Simulation summary

Mg2YN (R-3m, #166) by DFT-PBEsol -> ΔH_f -0.34 eV atom⁻¹
LuRh2PtB (P4/mmm, #123) by optB88-vdW (remark: doubtful: it includes the strain energy of another functional's geometry) -> ΔH_f -0.86 eV atom⁻¹
InAlPAs (Pmc21) by DFT (r2SCAN) -> ΔH_f -0.52 eV atom⁻¹
ScCu2 (P6/mmm, #191) by DFT-PBEsol -> ΔH_f -0.19 eV atom⁻¹
Hf5Cd (P4/mmm, #123) by r²SCAN+SOC -> ΔH_f 0.00 eV atom⁻¹
MoGe (Pm-3m, #221) by hybrid DFT (HSE06) -> ΔH_f 0.21 eV atom⁻¹
zirconium nickel tin (P6_3mc, #186) by DFT (r2SCAN) -> ΔH_f -0.65 eV atom⁻¹
Ti3Ir2Ga3 (P-62m, #189) by BEEF-vdW -> ΔH_f -0.63 eV atom⁻¹
Sr3Y4O9 (R3, #146) by DFT (LDA) (remark: doubtful: it includes the strain energy of another functional's geometry) -> ΔH_f -3.56 eV atom⁻¹
VFe2Rh (I4/mmm, #139) by MACE-MPA-0 (machine-learned potential) -> ΔH_f -0.15 eV atom⁻¹
MgMnO2 (P4/mmm) by DFT (LDA) (remark: not the ground state) -> ΔH_f -2.10 eV atom⁻¹
WPt (Pmma, #51) by DFT (r2SCAN) -> ΔH_f -0.23 eV atom⁻¹
VNbCSn (P-6m2, #187) by DFT (r2SCAN) -> ΔH_f -0.45 eV atom⁻¹
Pd5Sn (C2/m) by AM05 -> ΔH_f -0.38 eV atom⁻¹
In3Al2GaSb6 (C2/m, #12) by hybrid DFT (HSE06) -> ΔH_f 0.01 eV atom⁻¹
Ba6In4AsP7 (P1, #1) by DFT (LDA) (remark: doubtful: it includes the strain energy of another functional's geometry) -> ΔH_f -0.83 eV atom⁻¹
Hf2GaBi3 (P-4m2) by r²SCAN+rVV10 -> ΔH_f -0.23 eV atom⁻¹
Ga4AlAs2P3 (Imm2) by hybrid DFT (HSE06) -> ΔH_f -0.53 eV atom⁻¹
TiNi2Al (P4/mmm, #123) by DFT (r2SCAN) -> ΔH_f -0.52 eV atom⁻¹
TiNbSnC (P6_3mc, #186) by DFT (LDA) -> ΔH_f -0.67 eV atom⁻¹
BaAlCuAs2 (I-4m2, #119) by OFR2 -> ΔH_f -0.76 eV atom⁻¹
HgZn3Se3Te (Pmm2, #25) by DFT-PBEsol -> ΔH_f -0.47 eV atom⁻¹
MgCdHg2Te4 (I-42m, #121) by DFT (r2SCAN) -> ΔH_f -0.50 eV atom⁻¹
PtRh4Ti5 (P4/mmm, #123) by DFT-PBEsol -> ΔH_f -0.75 eV atom⁻¹